Ba₂ScTaO₆ in P4/mmm, no. 123 / PBE / ΔH_f: -3.16 eV/atom
ZrSi3O8 in P3m1 / PBEsol / ΔH_f: -2.88 eV/atom
NbTi₃Si₄ in Pmmm, no. 47 / LDA (remark: doubtful: it includes the strain energy of another functional's geometry) / ΔH_f: -0.55 eV/atom
PrCr₄Fe₆Si₂ in C2/m, no. 12 / PBE / ΔH_f: -0.07 eV/atom